First-principles data

With r2SCAN ΔSCF, we obtain for the V_O-Ta_Zr complex in monoclinic ZrO₂ (charge -1, on the O site with 4 Zr at 2.15 to 2.27 Å, atom: O with 1 Ta at 2.01 Å and 2 Zr at 2.05 to 2.10 Å, 2.0 Å from the defect) (remark: such values missed their lab check) a core-level O 1s binding-energy shift (relative to the same site in the perfect crystal) of 0.13 eV, a core-level O 1s binding-energy shift (relative to the mean over O's sites in the perfect crystal) of -0.09 eV, an initial-state part of the O 1s shift (relative to the same site in the perfect crystal) of 0.26 eV and a final-state (screening) part of the O 1s shift (relative to the same site in the perfect crystal) of -0.13 eV.
With HSE06 ΔSCF on r2SCAN geometries, we obtain for an O atom (neighbours Ga at 1.80 Å (which has 4 O), Ga at 1.92 Å (4 O), In at 2.22 Å (6 O); 3.12 Å from the defect) at an O vacancy (charge 0; the missing O was bonded to 3 Ga; nearest metals Ga at 1.5 Å, Ga at 1.6 Å, Ga at 2.6 Å, In at 3.1 Å and Ga at 3.4 Å) in amorphous indium gallium oxide with an atomic In:Ga ratio of 1:2 (remark: not checked against measurements; a learned potential made the glass) a core-level O 1s binding-energy shift (relative to its element's mean in the defect-free film) of -0.08 eV.
With r2SCAN ΔSCF on HSE06 geometries, we obtain for an O atom (bonded to 1 B at 1.35 Å and 1 Si at 1.67 Å with an angle of 136°; bonded to the added B; 0.3 Å into the Si from the Si/SiO2 interface at the channel's lower face) at a Si dangling bond (backed by two Si and one O) with B in place of the Si (charge 0; 1.0 Å into the Si from the Si/SiO2 interface at the channel's lower face) in a stack of lanthanum-doped HfO₂/SiO₂ on (001) silicon (remark: atoms' shifts narrowly missed their lab check; one small model of the interface) a core-level O 1s binding-energy shift (relative to the same atom without the defect) of 0.42 eV.
With LAK ΔSCF on r2SCAN geometries, we obtain for an O atom (neighbours In at 2.05 Å (which has 5 O), In at 2.09 Å (5 O), In at 2.18 Å (5 O); 2.56 Å from the defect) at an O vacancy holding one H (charge +1; as H on metal; the missing O was bonded to 3 In and 1 Ga; nearest metals Ga at 1.8 Å, In at 2.2 Å, In at 2.5 Å, In at 2.8 Å and In at 3.6 Å) in amorphous In-Ga-Zn oxide (In:Ga:Zn = 10:1:1) (remark: not checked against measurements; a learned potential made the glass; the structure isn't a minimum in HSE06; without the cell's charged background, about 0.2 eV higher per unit of positive charge) a core-level O 1s binding-energy shift (relative to its element's mean in the defect-free film) of 0.07 eV.
With LAK ΔSCF on r2SCAN geometries, we obtain for an O atom (neighbours Zn at 1.91 Å (which has 3 O), In at 2.09 Å (5 O), In at 2.10 Å (6 O); 3.07 Å from the defect) at an O vacancy with one H 3.0 Å away (charge -1; as H on metal; the missing O was bonded to 2 Ga and 1 Zn; the metals nearest to the vacant site are Zn at 1.8 Å, In at 2.0 Å, In at 2.5 Å, Ga at 3.3 Å and Ga at 3.5 Å) in amorphous In-Ga-Zn oxide (In:Ga:Zn = 2:3:1) (remark: not checked against measurements; a learned potential made the glass; metals trap two of the electrons, and in HSE06 such forms are almost never as stable as charge +1; includes a lasting rearrangement of the glass; without the cell's charged background, about 0.2 eV higher per unit of positive charge) a core-level O 1s binding-energy shift (relative to its element's mean in the defect-free film) of -1.15 eV.
Calculations on an O atom (bonded to 3 Zr at 2.06 to 2.13 Å; 2.6 Å from the defect's centre; 2.1 Å into the amorphous ZrO2 from the interface) at interstitial H (charge -1; 0.4 Å into the amorphous SiO2 from the interface) in a stack of amorphous ZrO2 on amorphous SiO2 with r2SCAN ΔSCF on HSE06 geometries (remark: atoms' shifts narrowly missed their lab check; one small model of the interface; includes a wider rearrangement of the stack) yield a core-level O 1s binding-energy shift (relative to the same atom without the defect) of -0.08 eV.
Calculations on an O atom (bonded to 2 Zr at 2.04 to 2.12 Å and 1 Hf at 2.21 Å; 3.5 Å from the defect's centre; 1.3 Å into the amorphous Hf0.5Zr0.5O2 from the interface) at an O vacancy (charge +2; 2.7 Å into the amorphous Hf0.5Zr0.5O2 from the interface) in a stack of a-Hf₀.₅Zr₀.₅O₂ on a-SiO₂ with PBEsol ΔSCF on HSE06 geometries (remark: atoms' shifts narrowly missed their lab check; one small model of the interface; includes a wider rearrangement of the stack; atoms move off their sites) yield a core-level O 1s binding-energy shift (relative to the same atom without the defect) of 1.17 eV, an initial-state part of the O 1s shift (relative to the same atom without the defect) of 1.24 eV and a final-state (screening) part of the O 1s shift (relative to the same atom without the defect) of -0.07 eV.
With HSE06 ΔSCF, we obtain for an O atom (bonded to 1 Si at 1.58 Å and 1 Ga at 1.80 Å with an angle of 124°; 3.1 Å from the defect's centre; 1.4 Å into the amorphous SiO2 from the interface at the N face (000-1) of Al0.25Ga0.75N) at an N dangling bond (backed by two Ga and one Al) with O in place of the N (charge 0; 1.1 Å into the Al0.25Ga0.75N from the interface at the N face (000-1) of Al0.25Ga0.75N) in a stack of Al₀.₂₅Ga₀.₇₅N/SiO₂ heterostructure formed on the polar surfaces of Al₀.₂₅Ga₀.₇₅N (remark: atoms' shifts narrowly missed their lab check; one small model of the interface) a core-level O 1s binding-energy shift (relative to the mean line inside the amorphous SiO2 without the defect) of -0.86 eV.